First-principles data

r2SCAN+rVV10 predicts that BaAgAuGeS4 in C2, no. 5 has a mean net atomic charge of Ag from Bader analysis of 0.39 e, a mean net atomic charge of Ba from Bader analysis of 1.54 e, a mean net atomic charge of Au from Bader analysis of 0.09 e, a mean net atomic charge of Ge from Bader analysis of 1.41 e and a mean net atomic charge of S from Bader analysis of -0.86 e.